Ba2Rh in Fm-3m by PBEsol+DMFT → largest lasting moment of a d shell in the paramagnet 0.025 μB, largest instantaneous moment of a d shell 0.869 μB, mass enhancement of the quasiparticles 1.015
MnRh₂Al₃ in P4/mmm, #123, +1.5% biaxial (001) strain at constant perpendicular cell length by PBEsol+DMFT → largest lasting moment of a d shell in the paramagnet 2.572 μB, largest instantaneous moment of a d shell 2.978 μB
HfTiAsP in P6₃mc, #186 by PBEsol+DMFT → largest lasting moment of a d shell in the paramagnet 0.118 μB, largest instantaneous moment of a d shell 1.614 μB, mass enhancement of the quasiparticles 1.120
Zr3Ti3Sn2Si in P-62m by PBEsol+DMFT → largest lasting moment of a d shell in the paramagnet 0.142 μB, largest instantaneous moment of a d shell 1.641 μB, mass enhancement of the quasiparticles 1.119